{"compound": "magnesium-doped GaN with a dopant concentration of 10^15.3 cm⁻³, annealed at 950 °C after growth at 1090 °C, an anion share of 1 and a hydrogen partial pressure of 10^0 bar", "method": "HSE (33% exact exchange)", "remark": "hydrogen from H2 or its compound with the anion, whichever gives it the lower chemical potential", "acceptor ionization energy EA [eV]": 0.461}